Calculated properties

We ran PBEsol ΔSCF on r2SCAN+rVV10 geometries on a Mg atom (in C5H5Mg; bonded to 5 C, and to Ge of the surface) of the adsorbed product of the step Ge-H* + MgCp2 → Ge-Mg(C5H5)* + CpH on H-covered Ge(100)-p(2×1) with all dimers doubly occupied (one H per dimer Ge) (coverage 0.78 per nm²) (remark: its lab check passed, but had no case like this; its calibration, in a metal, may not carry over; the product may have lower forms) and found that its E$_B$(Mg 2p3/2) (adsorbate-free surface E$_{vac}$ = 0, calibrated to one experimental line) is 55.18 eV.